Computed values

TASK on r2SCAN geometries gives 4H-SiC (P63mc) with Ti on 2.78% of the C sites (1.3×10²¹ cm⁻³) (periodic array of neutral dopants, site beside 4 Si (quasi-cubic), at the undoped r2SCAN lattice, site symmetry m, no spin-orbit coupling) (remark: not checked against measurements) a mean position above Ev of the Ti d level in the conduction band of 3.44 eV, an E_min − E_VBM for the Ti d level in the conduction band of 3.06 eV, an upper edge of the titanium d resonance in the conduction band with respect to the valence-band maximum of 4.71 eV, a fractional occupation of the Ti d level in the conduction band of 0.0 % and a Ti-projected weight of the Ti d resonance in the conduction band of 47 %.